First-principles data

Calculations on the (110) surface of half-Heusler YbPtSb (thickness t = 11.5 Å) with HISS yield a density of states N(E) averaged over approximately EF ± 0.2 eV of 0.460 states/eV per atom.
With HSE06, we obtain for a neutral Hf-on-In antisite defect in Hf6PdIn2 (No. 189) (27-atom supercell, elemental reference states) (remark: doubtful: it includes the strain energy of another functional's geometry) an E_form of 0.86 eV.
Calculations on a neutral Ca-on-Pt antisite defect (5-fold site) in Ca2Pt3CuAl4 (No. 115) (30-atom supercell, elemental reference states) with MACE-MPA-0 (machine-learned potential) yield an E_form of 4.32 eV.
With HSE06, we obtain for the (10-10) surface of Ti2Co3Ge (No. 194) (thickness t = 8.3 Å) a density of states N(E) averaged over approximately EF ± 0.2 eV of 0.621 states/eV per atom.
With GGA-PBEsol, we obtain for the (110) surface of Rh3Co7 (No. 38) (thickness t = 7.8 Å) an electron work function of 4.67 eV.
With r²SCAN, we obtain for a P-for-S substitution in AgCu2GaS4 (No. 121) (1-in-16 replacement) a substitutional energy of 1.22 eV.
Calculations on the (001) surface of ZrTa5Mo6 (No. 71) (thickness t = 13.6 Å) with r2SCAN+D3(BJ)+SOC yield a density of states N(E) averaged over approximately EF ± 0.2 eV of 0.874 states/eV per atom.
Calculations on a neutral S interstitial in In3GaS4Te2 (Cm) (30-atom cell, from the pure elements) with GGA-PBEsol yield an E_form of -0.06 eV.